First-principles data

Mg4Ge2SnSiN8 in P1 / SevenNet-0+D3(BJ) (machine-learned potential) / heat of formation -0.81 eV/atom